First-principles data

Within HSE06 on r2SCAN geometries, an O atom (bonded to 3 In and 1 Zn; 2.46 Å from the defect) at an O vacancy holding one H (charge -1; as H on metal; the missing O was bonded to 1 In, 1 Ga and 2 Zn; nearest metals Zn at 1.7 Å, Zn at 1.8 Å, Ga at 1.8 Å, In at 2.6 Å and Zn at 3.3 Å) in amorphous InGaZnO4 (cooled at 270 K/ps) (remark: such values missed their lab check; a learned potential made the glass; it may ionize in a larger cell; metals trap two of the electrons, and in HSE06 such forms are almost never as stable as charge +1; the sign means little, as η is near 1) is found to have a ¹⁷O QCC (C_Q) of -2.70 MHz.